Simulation summary

hexagonal magnesium palladium indium germanide (Mg3PdIn3Ge2) [P-62m, hexagonal]
functional: DFT (r2SCAN)
imaginary part of the interband dielectric function at 0.5 eV: 10
imaginary part of the interband dielectric function at 0.75 eV: 39
imaginary part of the interband dielectric function at 1 eV: 29
imaginary part of the interband dielectric function at 1.25 eV: 41
imaginary part of the interband dielectric function at 1.5 eV: 50
imaginary part of the interband dielectric function at 2 eV: 34

cubic MgZrAg2 intermetallic [Fm-3m, cubic]
functional: DFT (r2SCAN)
imaginary part of the interband dielectric function at 3 eV: 7.0
imaginary part of the interband dielectric function at 5 eV: 7.7